Task: estimate the ωB97X-D3(BJ) result for the product complex of the gas-phase ligand exchange W((CH3)3CN)2(N(CH3)2)2 + BH3 → WH((CH3)3CN)2(N(CH3)2) + BH2N(CH3)2 (singlet).
Answer: separation of the boron and nitrogen atoms between which the reaction forms a bond 1.58 Å and boron-nitrogen bond order from Mayer analysis for the bond that the reaction forms 0.76